Simulation summary

PBEsol on HSE06 geometries gives a N vacancy next to Ga-site Ca in wurtzite gallium nitride [P6_3mc] (charge +1, spin 1/2, about Cs symmetry, nucleus: Ga with 3 N at 1.88 to 1.90 Å, with the most spin, mean of 2 alike) (remark: the isotropic part lacks core polarization) an isotropic hf interaction constant a of ⁶⁹Ga of 136 MHz and a Ga-69 dipolar hyperfine constant A_dip (A∥ = A_iso + 2A_dip) of 32.7 MHz.